Calculated properties

Crystal; System; Functional; Remark; net spin moment, q = -2 [μ_B]; Shortest bond length of the C atom, to O, charge state -2 [Å]; IAO atomic charge of C for the defect in charge state -2 [e]
C at an interstitial site near the interface between (11-20)-oriented 4H-SiC and its SiO2 overlayer; 2.5 Å deep in a-SiO2 from interface 2, coordination 2 O + 1 Si (q = +2), 2 O + 1 Si (q = -2); HSE06 hybrid DFT; "one site in one model; its rebonding leaves an atom further out short of a bond"; 0.00; 1.198; 0.29